Cohesive energy: calculated and measured

VO (Fm-3m): calculated: r²SCAN 5.96 eV/atom | expt.: 1195 kJ/mol, or 6.193 eV per atom (heats of formation); 6.1555 eV per atom (cubic, 0 K)
trigonal Te (P3121): calculated: AFQMC on cohesion (with the RPA's size correction) 2.359 eV/atom; r2SCAN+rVV10 2.51 eV/atom; PBE 2.42 eV/atom; r²SCAN 2.27 eV/atom | expt.: 197 kJ/mol, or 2.04 eV per atom (heat of atomisation); 199 kJ/mol, or 2.06 eV per atom (enthalpy of atomization); 196.6 kJ/mol, or 2.038 eV per atom (standard enthalpy of atomization)
B1 HfC: calculated: r²SCAN 8.07 eV/atom; r2SCAN+rVV10 8.32 eV/atom; RPA, on the r2SCAN structure 7.77 eV/atom; PBE 8.06 eV/atom; the RPA on formation and cohesion (on r2SCAN's orbitals) 7.77 eV/atom | expt.: 7.985 eV per atom (NaCl-type)
claudetite II (As2O3) (P21/c): calculated: r²SCAN 4.12 eV/atom; r2SCAN+rVV10 4.23 eV/atom | expt.: 4.1007 eV per atom (claudetite, 0 K)
TeCl4 (C2/c): calculated: r2SCAN+rVV10 2.35 eV/atom; diffusion Monte Carlo, on the r2SCAN+rVV10 structure 2.16 eV/atom; r²SCAN 2.21 eV/atom | expt.: 2.11 eV per atom (heats of formation)
alpha-Fe2O3 (R-3c): calculated: the RPA on formation and cohesion (on r2SCAN's orbitals) 4.86 eV/atom; r2SCAN+rVV10 5.41 eV/atom; PBE 4.86 eV/atom; r²SCAN 5.26 eV/atom | expt.: 2404.3 kJ/mol, or 4.9838 eV per atom (298 K); 4.98 eV per atom
crocoite (PbCrO4): calculated: r²SCAN 4.71 eV/atom; r2SCAN+rVV10 4.84 eV/atom | expt.: 2519.2 kJ/mol, or 4.3516 eV per atom (298.15 K, atomisation enthalpy at 298 K)
Ga (Cmce): calculated: r²SCAN 2.84 eV/atom; r2SCAN+rVV10 3.03 eV/atom | expt.: 64.9 kcal/mol, or 2.81 eV per atom (pseudotetragonal, heat of sublimation); 277 kJ/mol, or 2.871 eV per atom (enthalpy of atomization); 272 kJ/mol, or 2.819 eV per atom (heat of sublimation); 276 kJ/mol, or 2.86 eV per atom (heat of atomization)
α-Zr (P63/mmc): calculated: PBE 6.2 eV/atom; r2SCAN+rVV10 5.97 eV/atom; r²SCAN 5.68 eV/atom | expt.: 610 kJ/mol, or 6.322 eV per atom (enthalpy of atomisation)
zinc-blende InSb (F-43m): calculated: r2SCAN+rVV10 2.92 eV/atom; PBE 2.63 eV/atom; the RPA on formation and cohesion (on r2SCAN's orbitals) 2.76 eV/atom; AFQMC, on the r2SCAN+rVV10 structure 2.91 eV/atom; r²SCAN 2.72 eV/atom; RPA, on the r2SCAN+rVV10 structure 2.77 eV/atom | expt.: 523 kJ/mol, or 2.71 eV per atom (298 K, enthalpy of atomization at 25 C); 2.8 eV per atom (zincblende); 538 kJ/mol, or 2.79 eV per atom (zincblende, 298 K, atomization enthalpy from thermochemical data)
AgGaTe2 (I-42d): calculated: the RPA on formation and cohesion (on PBEsol's orbitals) 2.73 eV/atom; PBE 2.78 eV/atom; diffusion Monte Carlo on cohesion (with LDA's fixed nodes) 3.01 eV/atom; AFQMC on cohesion (with the RPA's size correction) 2.98 eV/atom; r2SCAN+rVV10 3.1 eV/atom; r²SCAN 2.9 eV/atom | expt.: 2.81 eV per atom (heat of atomization)
1T-ZrTe2 (P-3m1): calculated: r2SCAN+rVV10 4.72 eV/atom; PBE 4.57 eV/atom; the RPA on formation and cohesion (on r2SCAN's orbitals) 4.47 eV/atom; r²SCAN 4.48 eV/atom | expt.: 4.58 eV per atom (heats of formation)
AlCl3 (C2/m): calculated: AFQMC, on the r2SCAN+rVV10 structure 3.76 eV/atom; r²SCAN 3.65 eV/atom; r2SCAN+rVV10 3.78 eV/atom; diffusion Monte Carlo, on the r2SCAN+rVV10 structure 3.72 eV/atom; RPA, on the r2SCAN+rVV10 structure 3.51 eV/atom | expt.: 1395.6 kJ/mol, or 3.6161 eV per atom (298 K, standard enthalpy of atomisation); 333.6 kcal/mol, or 3.617 eV per atom; 3.59 eV per atom (heats of formation)
Bi2S3 (Pnma): calculated: r2SCAN+rVV10 3.26 eV/atom | expt.: 2.89 eV per atom (heats of formation); 1393.7 kJ/mol, or 2.8889 eV per atom (298 K, standard enthalpy of atomisation)
rock-salt AgCl: calculated: AFQMC on cohesion (with the RPA's size correction) 2.79 eV/atom; PBE 2.43 eV/atom; AFQMC, on the r2SCAN structure 2.79 eV/atom; RPA, on the r2SCAN structure 2.56 eV/atom; AFQMC 2.792 eV/atom; r²SCAN 2.73 eV/atom; diffusion Monte Carlo on cohesion (with LDA's fixed nodes) 2.62 eV/atom; diffusion Monte Carlo, on the r2SCAN structure 2.64 eV/atom | expt.: 127.5 kcal/mol, or 2.764 eV per atom (NaCl type); 127 kcal/mol, or 2.75 eV per atom (six-coordinate structure)
Tl (P63/mmc): calculated: r²SCAN 2.08 eV/atom; r2SCAN+rVV10 2.35 eV/atom | expt.: 182.2 kJ/mol, or 1.888 eV per atom (atomisation enthalpy at 298 K); 182 kJ/mol, or 1.89 eV per atom (0 K)